{"compound": "VNi₂", "space_group": "Cmcm", "method": "DFT (r2SCAN)", "density of states within about 0.4 eV of the Fermi energy [states/eV per atom]": 0.786, "spin polarization around the Fermi energy [%]": 4.78, "maximum zone-centre phonon frequency ω_max of the modelled cell [cm⁻¹]": 286.9, "maximum local spin moment [μB]": 0.510}
{"compound": "SrZnPd₄", "space_group": "Cmmm", "method": "vdW-DF2", "density of states within about 0.4 eV of the Fermi energy [states/eV per atom]": 0.544, "maximum zone-centre phonon frequency ω_max of the modelled cell [cm⁻¹]": 193.9}
{"compound": "PtPd₂Al", "space_group": "Fmmm", "method": "r²SCAN+SOC", "density of states within about 0.4 eV of the Fermi energy [states/eV per atom]": 0.531}
{"compound": "Ba6SrCa2Zn3", "space_group": "Cmm2", "method": "DFT (r2SCAN)", "density of states within about 0.4 eV of the Fermi energy [states/eV per atom]": 1.121, "maximum zone-centre phonon frequency ω_max of the modelled cell [cm⁻¹]": 139.7, "ΔH_mix relative to Ba₂SrZn (P4mm) and Ba₂CaZn (P4mm) [meV/atom]": 1.971}
{"compound": "LaCuAl₂Ga", "space_group": "Fmm2", "method": "hybrid DFT (HSE06)", "density of states within about 0.4 eV of the Fermi energy [states/eV per atom]": 0.250, "maximum zone-centre phonon frequency ω_max of the modelled cell [cm⁻¹]": 307.2, "ΔH_mix relative to LaCuGa₃ (I4mm) and LaCuAl₃ (I4mm) [meV/atom]": -39.76}
{"compound": "In₃AlN₂SbP", "space_group": "Cm", "method": "hybrid DFT (HSE06)", "density of states within about 0.4 eV of the Fermi energy [states/eV per atom]": 0.058}
{"compound": "CaSrF₂", "space_group": "C2/m", "method": "DFT-PBEsol", "density of states within about 0.4 eV of the Fermi energy [states/eV per atom]": 0.475, "maximum zone-centre phonon frequency ω_max of the modelled cell [cm⁻¹]": 290.7}
{"compound": "HfZrZnIn", "space_group": "I4/mmm", "method": "hybrid DFT (HSE06)", "density of states within about 0.4 eV of the Fermi energy [states/eV per atom]": 0.624, "modulus of rigidity (Hill average) [GPa]": 30.72, "modulus of elasticity (Hill average) [GPa]": 83.82, "maximum zone-centre phonon frequency ω_max of the modelled cell [cm⁻¹]": 205.3, "ΔH_mix relative to Zr₂ZnIn (P4/mmm) and Hf₂ZnIn (P4/mmm) [meV/atom]": -6.728, "ν_H": 0.364}